Formula & Case & Functional & Remark & Result \\
\hline
dried non-crystalline SiO$_{2}$ featuring exposed, strained Si sites and free OH groups at an areal density of 1.4 nm⁻² & reaction [C4H9S]* + Ru(tmm)(CO)3 → [C4H9S]Ru(tmm)(CO)2* + CO (Ru(tmm)(CO)3 = tricarbonyl(trimethylenemethane)ruthenium) at a full inhibitor layer of butanethiol (bound by BuSH → C4H9S* + H*; 0.7 per nm²), supercell area of 1.45 nm² & r2SCAN+rVV10 & not checked against measurements; one patch of a glass that a learned potential made; the slab has a lower form & reaction energy (from the separated reactants to the adsorbed products) 0.25 eV; reaction energy (from the separated reactants to the separated products) 0.46 eV \\
a-MoO$_{3}$ surface (4.1 OH nm⁻²) representing the native oxide of molybdenum & reaction O-[C4H12NSi]* + MoCl5 → O-MoCl4* + [C4H12NSi]Cl at a full inhibitor layer of bis(dimethylamino)dimethylsilane (bound by SiMe2(NMe2)2 + H* → SiC4H12N* + C2H7N; 2.0 per nm²), supercell area of 1.46 nm² & HSE06-D3(BJ)//r2SCAN+rVV10 & not checked against measurements; a structure isn't fully relaxed; one patch of a glass that a learned potential made & activation barrier (from the adsorbed state) 0.77 eV \\
a-HfO$_{2}$ with a surface OH coverage of 6.7 per nm² & reaction C6H6O3P* + H* → C6H6 + HO3P* at a full inhibitor layer of phenylphosphonic acid (bound by PhPO3H2 + OH* → PC6H5O3* + H* + H2O; 3.3 per nm²), supercell area of 1.19 nm² & transition-state theory on ωB97M-V//r2SCAN+rVV10 & r2SCAN+rVV10 missed its lab check on layers' densities and losses; one patch of a glass that a learned potential made; other bonds change too; the loss may only thin the layer & log10 of the net rate per site in s⁻¹, ignoring competing reactions (150 °C) -19.0; log10 of the net rate per site in s⁻¹, ignoring competing reactions (250 °C) -12.9; log10 of the net rate per site in s⁻¹, ignoring competing reactions (350 °C) -8.7; log10 of the net rate per site in s⁻¹, ignoring competing reactions (450 °C) -5.7 \\
TiN(111), with a full layer of O in the places of the next N, and H on one O in three, carrying the product of Ru(chd)(CO)3 → Ru(chd)(CO)2* + CO & reaction Ru(chd)(CO)2* + H2 → Ru(chd)(CO)(H2)* + CO, surface cell area 0.93 nm², p = 10 Pa & transition-state theory on optB88-vdW//r2SCAN+rVV10 & not checked against measurements; the ligand could probably leave far faster unaided; the saddle may be that of another motion; with estimated vibrations & log10 of the rate constant of the reaction from the adsorbed state in s⁻¹ (250 °C) -5.5 \\
disordered RuO2 layer on Ru(0001), with 3.8 OH per nm² (a model of ruthenium's native oxide) & reaction [C5H7O2]* + Ru(tmm)(CO)3 → [C5H7O2]Ru(tmm)(CO)2* + CO (Ru(tmm)(CO)3 = tricarbonyl(trimethylenemethane)ruthenium) at a full inhibitor layer of acetylacetone (enol) (bound by Hacac + OH* → C5H7O2* + H2O; 2.5 per nm²), 1.57 nm² cell, gas at 10 Pa & transition-state theory on r2SCAN+rVV10 & not checked against measurements; one patch of a glass that a learned potential made; with estimated vibrations & log10 of the net rate per site in s⁻¹, ignoring competing reactions (150 °C) -9.0; log10 of the net rate per site in s⁻¹, ignoring competing reactions (250 °C) -7.5; log10 of the net rate per site in s⁻¹, ignoring competing reactions (350 °C) -6.5 \\
clean Ru(0001) & reaction Ru(tmm)(CO)3 → Ru(tmm)(CO)3* (between the inhibitors; Ru(tmm)(CO)3 = tricarbonyl(trimethylenemethane)ruthenium) at a full inhibitor layer of (3-aminopropyl)triethoxysilane (bound by APTES → SiC9H22NO3* + ½ H2; 1.3 per nm²), supercell area of 1.57 nm² & rev-vdW-DF2//r2SCAN+rVV10 & not checked against measurements & reaction energy (from the separated reactants to the adsorbed products) -2.13 eV \\
clean W(110) & reaction Hf(NMe2)4 → C8H23HfN4* + H* (by C-H scission; Hf(NMe2)4 = tetrakis(dimethylamido)hafnium) at a full inhibitor layer of pinacolborane (bound by HBpin → BC6H12O2* + ½ H2; 2.7 per nm²), supercell area of 1.48 nm² & rev-vdW-DF2//r2SCAN+rVV10 & not checked against measurements & transition-state energy (relative to the separated reactants) 1.70 eV; activation barrier (from the adsorbed state) 2.37 eV; shift of the transition-state energy by the inhibitor (inhibited less uninhibited surface, each at its best site) 4.74 eV \\
clean Mo(110) & reaction [C4H7O]* + MoF6 → F* + [C4H7O]MoF5* at a full inhibitor layer of butanal (bound by butanal → C4H7O* + ½ H2; 5.9 per nm²), less one molecule per cell,, supercell area of 1.54 nm² & rev-vdW-DF2//r2SCAN+rVV10 & not checked against measurements; from a constrained structure, not a true saddle; the adsorbed precursor is ionized, so this holds only at about one per cell & activation barrier (from the adsorbed state) 1.05 eV \\
clean NiAl(110) & reaction Ru(tmm)(CO)3 → C7H5O3Ru* + H* (by C-H scission; Ru(tmm)(CO)3 = tricarbonyl(trimethylenemethane)ruthenium), surface cell area 0.92 nm², p = 10 Pa & transition-state theory on optB88-vdW//r2SCAN+rVV10 & r2SCAN+rVV10 missed its lab check on sticking probabilities; a higher saddle may lie on the way; assumes that the H is carried off; the adsorbed molecule has a nearly broken bond; with estimated vibrations & log10 of the net rate per site in s⁻¹, ignoring competing reactions (150 °C) 2.0; log10 of the net rate per site in s⁻¹, ignoring competing reactions (250 °C) 1.2; log10 of the net rate per site in s⁻¹, ignoring competing reactions (350 °C) 0.7; log10 of the net rate per site in s⁻¹, ignoring competing reactions (450 °C) 0.4 \\
hydroxylated (0001) surface of wurtzite ZnO with 5.6 bridging OH groups per nm² & reaction O-H* + Hf(NMe2)4 → O-Hf(NMe2)3* + HNMe2 (Hf(NMe2)4 = tetrakis(dimethylamido)hafnium) at a full inhibitor layer of aniline (bound by aniline + OH* → C6H6N* + H2O; 4.9 per nm²), less one molecule per cell,, surface cell area 1.44 nm², p = 10 Pa & transition-state theory on rev-vdW-DF2//r2SCAN+rVV10 & not checked against measurements; from a constrained structure, not a true saddle; its electronic state is in doubt; the polar slab has an unscreened field; with estimated vibrations & log10 of the rate constant of the reaction from the adsorbed state in s⁻¹ (250 °C) -30.1 \\
amorphous WO3 with 4.1 OH per nm² (a model of tungsten's native oxide), carrying the product of O-H* + MoO2Br2 → O-MoO2Br* + HBr & reaction MoO2Br* + H2 → MoHOBr(OH)*, 1.46 nm² cell & r2SCAN+rVV10 & one patch of a glass that a learned potential made & lower bound on the transition state's imaginary frequency 1556 cm-1 \\
clean Cu(111) & reaction C3H7O* + H2O → iPrOH + OH* at a full inhibitor layer of isopropanol (bound by iPrOH → C3H7O* + ½ H2; 3.4 per nm²), supercell area of 1.48 nm² & r2SCAN+rVV10 & this method missed its lab check on layers' densities and losses & activation barrier (from the adsorbed state) 0.16 eV; transition-state energy (relative to the separated reactants) -0.23 eV; reaction energy (from the separated reactants to the adsorbed products) -0.36 eV; reaction energy (from the separated reactants to the separated products) 0.53 eV; desorption energy of the gaseous product 0.89 eV \\
silicon (100)-(2×1) surface in which every dimer carries one NH$_{2}$ group and one hydrogen atom (NH$_{2}$ always on the same side of the row) & tricarbonyl(trimethylenemethane)ruthenium adsorbed, supercell area of 1.18 nm² & r2SCAN+rVV10 & - & change in the cell's dipole moment on adsorption (positive if its positive end points outward) 0.00 e Å; zero-point correction to the adsorption energy 0.02 eV; harmonic entropy of adsorption (250 °C, 1 bar) -173 J/(mol K) \\
amorphous Si$_{3}$N$_{4}$ with 4.3 NH$_{2}$ and 4.3 NH per 100 Å² of surface & H2O adsorbed on a full inhibitor layer of butyltrihydroxysilane (bound by Si(nBu)(OH)3 + NH2* → SiC4H11O3* + NH3; 3.4 per nm²), supercell area of 1.16 nm² & HSE06-D3(BJ)//r2SCAN+rVV10 & r2SCAN+rVV10 missed its lab check on layers' densities and losses; one patch of a glass that a learned potential made; the slab has a lower form & molecular adsorption energy (negative if bound) -0.47 eV \\